Simulation summary

Co5GaC2 in Immm by HSE06 (remark: not the ground state; doubtful) → enthalpy of formation 0.17 eV atom⁻¹
TiMnS4 in P2/m, sheet, 2 layers by r²SCAN → E_vac − E_VBM 5.90 eV
zincblende BeS, Bi_S, 1 in 27 by HSE06 → calculated widest band gap in the vicinity of the Fermi level 1.887 eV, calculated energy gap between occupied and unoccupied states 0.000 eV, net magnetic moment of the simulation cell (spin only) 1 μB, largest atomic spin magnetic moment 0.339 μB; vs experiment: undoped BeS (F-43m): band gap 5.5 eV
Rh1 Ta2 Zr2 in I4/mmm, (101)-oriented surface, 6.5 Å film by PBEsol → density of electronic states g(E) within roughly 0.2 eV on either side of the Fermi level 1.033 states/eV per atom
Co2 Ga1 Zr5 in I4/mcm, Pb_Ga, 1 in 4 by PET-MAD-S 1.6 (machine-learned potential) (remark: doubtful: it relaxed to a cell whose proportions differ from the given one's by over 8%) → substitution energy E_sub 0.32 eV
Ga2 Sn1 Te1 in I-42d, (110)-oriented surface, 8.7 Å film by PBEsol → E_vac − E_VBM 4.42 eV
Bi3 Mg4 in I-43d, Ag_Mg, 6.25% Ag by r²SCAN → density of electronic states g(E) within roughly 0.4 eV on either side of the Fermi level 0.247 states/eV per atom
Cu3 Sn1 in Pm-3m, (311)-oriented surface, 10.3 Å film by PBEsol → surface energy γ 1.19 J/m^2